First-principles data

underdense amorphous InGaZnO₄ of density 5.53 g/cm³, Ga atom (bonded to 4 O; 2.60 Å from the defect) at interstitial H (charge -1; as H on metal; nearest metals Ga at 1.5 Å, Ga at 2.5 Å, Ga at 2.6 Å, Zn at 3.2 Å and Ga at 3.4 Å) by r2SCAN meta-GGA (remark: not checked against measurements; a learned potential made the glass; usually not the lowest form at this charge; includes a lasting rearrangement of the glass; without the cell's charged background, about 0.2 eV higher per unit of positive charge; with the core hole its sign may differ) → Ga 1s binding energy shift without final-state effects, relative to the Ga average in the defect-free film -0.20 eV, initial-state Ga 1s core-level binding energy shift relative to the same atom in the defect-free structure 0.15 eV